Simulation summary

γ-Li$_{3}$PO$_{4}$(100) deposited on orthorhombic Cu$_{2}$ZnSiS$_{4}$(110) | r2SCAN+rVV10 | work of separation 0.396 J/m2 | shortest interatomic distance across the interface 2.04 angstrom | potential step due to the interface dipole -0.818 eV
ferroelectric orthorhombic HfO$_{2}$(210) deposited on trigonal SiO$_{2}$(10$\bar{1}$0) | r2SCAN+rVV10 | shortest interatomic distance across the interface 1.64 angstrom
Ti$_{3}$GaC (No. 63) | r2SCAN meta-GGA | mean atomic volume 14.1 A^3/atom
P21/m Pt6Si5(001) on Fm-3m LiCl(100) | r2SCAN+rVV10 with HSE06 band edges (remark: this method failed a lab check: a barrier's change between two metals on one substrate) | electron Schottky barrier 3.87 eV | hole Schottky barrier 4.03 eV
4H-CdBr$_{2}$(0001) [4H polytype]/rhombohedral Bi$_{2}$GeTe$_{4}$(0001) junction | r2SCAN+rVV10 with HSE06 band edges | valence-band edge of CdBr$_{2}$ above that of Bi$_{2}$GeTe$_{4}$ -2.67 eV | conduction-band edge of CdBr$_{2}$ above that of Bi$_{2}$GeTe$_{4}$ 0.878 eV
single-layer GaTe/PtTe$_{2}$ | r2SCAN+rVV10 | rigid work of separation 0.292 J/m2 | interfacial spacing 3.35 angstrom | contact work function 4.41 eV | vacuum level (VL) shift due to the added sheet -0.0843 eV
interface of In$_{x}$Ga$_{1-x}$As (x = 0.6875) with AlAs$_{1-x}$Sb$_{x}$ (x = 0.75) (substrate: In$_{0.625}$Al$_{0.375}$As(001)) | HSE06+SOC | conduction-band edge of AlAs$_{0.25}$Sb$_{0.75}$ above that of In$_{0.6875}$Ga$_{0.3125}$As 1.05 eV | valence-band edge of In$_{0.6875}$Ga$_{0.3125}$As above that of AlAs$_{0.25}$Sb$_{0.75}$ -0.182 eV | calculated bandgap of In$_{0.6875}$Ga$_{0.3125}$As 0.464 eV | calculated bandgap of AlAs$_{0.25}$Sb$_{0.75}$ 1.33 eV
Fm-3m Ag(111) on R-3m Ba3Nb2O8(0001) | r2SCAN+rVV10 (remark: this method failed a lab check: work of separation) | work of separation 0.379 J/m2
Rh(001)/AlF$_{3}$(11$\bar{2}$0) | r2SCAN+rVV10 (remark: this method failed a lab check: a work of adhesion's change between two substrates) | work of separation 0.490 J/m2 | W$_{ad}$ (capped at 2γ_metal) 0.492 J/m2 | contact angle 147 deg
cubic TiN(100) deposited on hcp Er(0001) | r2SCAN+rVV10 | work of separation 2.62 J/m2 | shortest interatomic distance across the interface 2.31 angstrom | contact potential difference -0.510 eV
cubic NaCl(110) deposited on cubic IrP$_{3}$(110), lattice match 2 | r2SCAN+rVV10 | work of separation 0.781 J/m2 | shortest interatomic distance across the interface 2.53 angstrom | potential step due to the interface dipole -1.16 eV
P42/mnm ZnF2(101) on R-3m MgB9N(0001) | r2SCAN+rVV10 with HSE06 band edges | valence-band edge of ZnF$_{2}$ above that of MgB$_{9}$N -3.98 eV | conduction-band edge of ZnF$_{2}$ above that of MgB$_{9}$N -0.176 eV